{"compound": "MoSi2", "space_group": "I4/mmm", "system": "0.2 at.% excess Si", "method": "RPBE + dilute-defect thermodynamics", "remark": "the same calculation in r2SCAN missed its lab check on diffusion in compounds; may not be converged with the cell's size", "Ea,eff for V_Si-mediated diffusion along [001] at 300 °C (formation + migration) [eV]": 4.28}